Pd5MgSb (P4/mmm) was studied in r2SCAN meta-GGA, where its plasma frequency equals 4.76 eV, its rms Fermi velocity equals 7.76 ×10⁵ m/s, its resistivity times mean free path equals 17.6 ×10⁻¹⁶ Ω m², its lowest plasma frequency equals 4.41 eV, its highest plasma frequency equals 5.40 eV and its resistivity times mean free path along best axis equals 13.6 ×10⁻¹⁶ Ω m².
Within HSE06 hybrid DFT, NbNp2Na3N6 (P-1) is found to have a calculated least direct gap of 1.03 eV.
Within r2SCAN meta-GGA, Mg23La6Te (Fm-3m) is found to have a bulk modulus of 40 GPa.
Er2Mn12P7 (P-6) was studied in r2SCAN meta-GGA, where its net moment without 4f moments equals 0.00 μB per formula unit.